DFT results

- β-Ga2O3 (C2/m) with Sn on 4.17% of the Ga sites (1.6×10²¹ cm⁻³), periodic array of neutral dopants, site beside 6 O, at the undoped r2SCAN lattice, site symmetry m, no spin-orbit coupling: r2SCAN (remark: not checked against measurements; the Fermi level is uncertain) Fermi level above the conduction band edge 1.346 eV
- Zn-site-doped ZnO (P63mc, [Al]/([Al]+[Zn]) = 6.25%, N_Al = 2.6×10²¹ cm⁻³), periodic neutral impurities, r2SCAN lattice of the undoped host, spin-orbit coupling neglected: HSE06 on r2SCAN geometries (remark: not checked against measurements) Fermi level above the conduction band edge (undoped host with as many electrons in rigid bands) 1.760 eV, density of states at the Fermi level (undoped host with as many electrons in rigid bands) 3.1e+21 per eV per cm³
- GaAs (F-43m) with Si replacing 3.7% of the Ga atoms (8.1×10²⁰ cm⁻³), periodic neutral impurities, r2SCAN lattice of the undoped host, spin-orbit coupling neglected: r2SCAN (remark: not checked against measurements) Fermi level above the conduction band edge (undoped host with as many electrons in rigid bands) 0.783 eV, density of states at the Fermi level (undoped host with as many electrons in rigid bands) 3.8e+21 per eV per cm³
- Zn-site-doped ZnO (P63mc, [Ti]/([Ti]+[Zn]) = 6.25%, N_Ti = 2.6×10²¹ cm⁻³), periodic neutral impurities, r2SCAN lattice of the undoped host, spin-orbit coupling neglected: HSE06 on r2SCAN geometries (remark: not checked against measurements) Fermi level above the conduction band edge (undoped host with as many electrons in rigid bands) 1.760 eV, density of states at the Fermi level (undoped host with as many electrons in rigid bands) 3.1e+21 per eV per cm³
- Si$_{3}$Ge (P-4m2) doped to a level of 3.8×10²⁰/cm³ by replacing 3.12% of its Ge with P, ordered alloy, periodically repeated neutral dopants, lattice constants fixed at the undoped r2SCAN values, no SOC: LAK on r2SCAN geometries (remark: not checked against measurements; the sampled k-points may miss some valleys) Fermi level above the conduction band edge (undoped host with as many electrons in jellium) 0.266 eV
- R3m InGaZnO$_{4}$ with Sn substituted for 6.25% of the In atoms (7.7×10²⁰ cm⁻³), host crystal with unmixed Ga and Zn layers at its undoped r2SCAN lattice constants, regularly spaced neutral dopants, without spin-orbit effects: LAK on r2SCAN geometries (remark: not checked against measurements) Fermi level above the conduction band edge (undoped host with as many electrons in rigid bands) 0.971 eV, density of states at the Fermi level (undoped host with as many electrons in rigid bands) 1.5e+21 per eV per cm³
- 3C-SiC (F-43m) at a substitutional Bi doping level of 7.6×10²⁰/cm³ (1.56% of Si sites), periodic neutral impurities, r2SCAN lattice of the undoped host, spin-orbit coupling neglected: r2SCAN (remark: not checked against measurements) Fermi level above the conduction band edge (undoped host with as many electrons in rigid bands) 0.421 eV, density of states at the Fermi level (undoped host with as many electrons in rigid bands) 2.9e+21 per eV per cm³
- InAs (F-43m) with Se replacing 1.56% of the As atoms (2.8×10²⁰ cm⁻³), neutral dopant repeated periodically, cell clamped at the dopant-free r2SCAN+rVV10 lattice, SO coupling ignored: r2SCAN (remark: not checked against measurements; the sampled k-points may miss some valleys) Fermi level above the conduction band edge 1.202 eV
- SiC (polytype 3C, space group F-43m, dopant Bi, Si-site dopant occupancy 3.7%, concentration 1.8×10²¹ cm⁻³), periodic neutral impurities, r2SCAN lattice of the undoped host, spin-orbit coupling neglected: LAK on r2SCAN geometries (remark: not checked against measurements) Fermi level above the conduction band edge 0.679 eV
- crystalline GaAs (F-43m) containing 6.25 Ge_Ga impurities per hundred Ga sites (1.4×10²¹ cm⁻³), periodic neutral impurities, r2SCAN lattice of the undoped host, spin-orbit coupling neglected: r2SCAN (remark: not checked against measurements) Fermi level above the conduction band edge (undoped host with as many electrons in rigid bands) 0.879 eV, density of states at the Fermi level (undoped host with as many electrons in rigid bands) 7.6e+21 per eV per cm³
- arsenic-doped Si$_{3}$Ge (P-4m2) with [As_Si] = 1.5×10²¹ cm⁻³ (4.17% of that sublattice), ordered alloy, periodic array of neutral dopants, site beside 2 Si and 2 Ge, at the undoped r2SCAN lattice, site symmetry mm2, no spin-orbit coupling: TASK on r2SCAN geometries (remark: not checked against measurements; another form is close in energy, and other methods may prefer it; the sampled k-points may miss some valleys) Fermi level above the conduction band edge 0.554 eV
- SnO$_{2}$ (tetragonal, P42/mnm) with 2.08% H occupancy of the O site (1.1×10²¹ cm⁻³), periodic neutral impurities, r2SCAN lattice of the undoped host, spin-orbit coupling neglected: LAK on r2SCAN geometries (remark: not checked against measurements; the Fermi level is uncertain) Fermi level above the conduction band edge 0.886 eV
- SiC (polytype 3C, space group F-43m, dopant Sb, C-site dopant occupancy 3.7%, concentration 1.8×10²¹ cm⁻³), periodic neutral impurities, r2SCAN lattice of the undoped host, spin-orbit coupling neglected: LAK on r2SCAN geometries (remark: not checked against measurements) Fermi level above the conduction band edge (undoped host with as many electrons in rigid bands) 0.694 eV, density of states at the Fermi level (undoped host with as many electrons in rigid bands) 4.4e+21 per eV per cm³
- SiGe (F-43m) with P on 3.7% of the Ge sites (8.7×10²⁰ cm⁻³), ordered alloy, periodic array of neutral dopants, at the undoped r2SCAN lattice, no spin-orbit coupling: LAK on r2SCAN geometries (remark: not checked against measurements) Fermi level above the conduction band edge (undoped host with as many electrons in jellium) 0.252 eV
- Si-doped β-Ga$_{2}$O$_{3}$ (C2/m, 4.17% of Ga sites substituted, 1.6×10²¹ cm⁻³), neutral impurity under periodic boundary conditions, site surrounded by 4 O, site-symmetry group m (C$_{s}$), cell held at the undoped r2SCAN lattice, without spin-orbit coupling: r2SCAN (remark: not checked against measurements) Fermi level above the conduction band edge (undoped host with as many electrons in jellium) 1.364 eV
- Ge-doped β-Ga$_{2}$O$_{3}$ (C2/m, 2.5% of Ga sites substituted, 9.5×10²⁰ cm⁻³), neutral impurity under periodic boundary conditions, site surrounded by 4 O, site-symmetry group m (C$_{s}$), cell held at the undoped r2SCAN lattice, without spin-orbit coupling: TASK on r2SCAN geometries (remark: not checked against measurements; another form is close in energy, and other methods may prefer it) Fermi level above the conduction band edge 0.957 eV